First-principles data

Q: What does OFR2 give for titanium tantalum vanadium carbide (TiTaV2C4) (C2/m) (remark: doubtful: it includes the strain energy of another functional's geometry)?
A: The ΔEf is -0.74 eV per atom.

Q: What does LDA give for SrAgCl6 (R-3m) (remark: doubtful: it relaxed to a cell whose proportions differ from the given one's by over 8%)?
A: The ΔEf is -1.30 eV per atom.

Q: What does revTPSS give for Ti4Ru2NiAl9 intermetallic (P4mm) (remark: doubtful: it includes the strain energy of another functional's geometry)?
A: The ΔEf is -0.42 eV per atom.

Task: estimate the r²SCAN result for Ba4AlInSn2Sb2 (Pm) (remark: doubtful: it includes the strain energy of another functional's geometry).
Answer: ΔEf -0.84 eV per atom

Q: What does PBEsol+SOC give for NaPdSb (P63/mmc) (remark: doubtful: it includes the strain energy of another functional's geometry)?
A: The ΔEf is -0.37 eV per atom.

Task: estimate the SevenNet-l3i5 (machine-learned potential) result for Fe4CoMn4 intermetallic (I4/mmm).
Answer: ΔEf -0.04 eV per atom

Q: What does PET-OMat-S (machine-learned potential) give for Mg3CuN (Pm-3m)?
A: The ΔEf is -0.29 eV per atom.

Task: estimate the HSE result for In2AlN2Sb (P-3m1).
Answer: ΔEf -0.04 eV per atom

Task: estimate the PET-OMat-S (machine-learned potential) result for gold mercury indium selenide (Au3Hg2In3Se8) (P-4).
Answer: ΔEf -0.28 eV per atom

Q: What does PET-OMAD-S (machine-learned potential) give for ordered NbS0.5Se0.5Te (P3m1) (ordered, space group P3m1, 10% unlike pairs) (remark: doubtful: it includes the strain energy of another functional's geometry)?
A: The ΔEf is -0.71 eV per atom.

Q: What does rSCAN give for lutetium gallium oxide (LuGaO3) (Pm-3m)?
A: The ΔEf is -2.57 eV per atom.

Task: estimate the GGA-PBEsol result for YPtAu4 intermetallic (F-43m).
Answer: ΔEf -0.42 eV per atom

Task: estimate the PET-OMat-S (machine-learned potential) result for niobium cobalt silicide (NbCo3Si5) (I-4m2).
Answer: ΔEf -0.43 eV per atom

Q: What does BLYP give for PtCu2 intermetallic (P-3m1)?
A: The ΔEf is -0.11 eV per atom.

Task: estimate the r²SCAN result for NiCu2Al4 intermetallic (Cmmm).
Answer: ΔEf -0.36 eV per atom

Task: estimate the rev-vdW-DF2 result for C24H20ClNO2S2 (P-1) (remark: doubtful: it includes the strain energy of another functional's geometry).
Answer: ΔEf -0.07 eV per atom

Task: estimate the LDA result for niobium tungsten sulfide (NbWS4) (Cm) (remark: doubtful: it includes the strain energy of another functional's geometry).
Answer: ΔEf -1.13 eV per atom

Task: estimate the MACE-MPA-0+D3(BJ) (machine-learned potential) result for yttrium niobium sulfide (YNbS4) (I41/a).
Answer: ΔEf -1.33 eV per atom

Task: estimate the GGA-PBEsol result for Fe4Co3Mn intermetallic (Pmmm) (remark: doubtful).
Answer: ΔEf 0.01 eV per atom

Task: estimate the PET-OMat-S (machine-learned potential) result for EuNi (Cmcm).
Answer: ΔEf -0.20 eV per atom

Task: estimate the r²SCAN result for Y2Ge2Te7 (C2/m) (remark: doubtful: it relaxed to a cell whose proportions differ from the given one's by over 8%).
Answer: ΔEf -0.58 eV per atom

Q: What does r²SCAN+D3(BJ) give for titanium tin tantalum sulfide (TiSnTaS6) (P3m1)?
A: The ΔEf is -1.12 eV per atom.

Task: estimate the PET-OMat-S (machine-learned potential) result for thulium lead germanide (Tm3PbGe) (Pm-3m).
Answer: ΔEf -0.34 eV per atom

Q: What does BEEF-vdW give for barium lead sulfide (Ba3PbS4) (P4/mmm)?
A: The ΔEf is -1.85 eV per atom.